Simulation summary

[r2SCAN+rVV10] TaMoRu3Pt3 in P-6m2, #187, Fe-for-Ru substitution, 1/9 substitution: density of states within about 0.4 eV of the Fermi energy = 0.626 states/eV per atom, spin polarization near E_F = -8.12 %, total magnetization of the cell = 2.174 Bohr magnetons, maximum local spin moment = 2.815 Bohr magnetons